Simulation summary

At the GGA-PBE level, the (001) facet of Ni<sub>3</sub>Al<sub>4</sub> (C2/m) (film 13.6 angstroms in thickness) shows an electron work function of 4.38 eV.
According to GGA-PBE, the (010) facet of RuNiSi<sub>2</sub> (Pmn2<sub>1</sub>) (film 10.9 angstroms in thickness) has an electron work function of 4.62 eV.
At the GGA-PBEsol level, a thin (010)-oriented layer of PtSi (around 7 angstroms thick, outermost platinum swapped out for palladium) shows an electron work function of 4.81 eV.
At the LDA level, the (100) facet of Hf<sub>3</sub>Si<sub>2</sub> (P4/mbm) (film 3.5 angstroms in thickness) shows an electron work function of 4.05 eV.